First-principles data

Crystal & Case & Theory & Remark & Isotropic Y-89 hyperfine coupling of the atom with the most spin (charge state 0) [MHz] \\
\hline
near-interfacial H_i defect in an a-Y$_2$O$_3$/a-SiO$_2$ stack & 5.6 Å into the amorphous Y2O3 from interface 2, bonded to 1 O + 1 Y at charge +1, bonded to 4 Y at charge -2 & hybrid DFT (HSE06) & one site in one model; the H stays a proton, with its electrons on the stack's own atoms; this method missed its lab check & -57.4 \\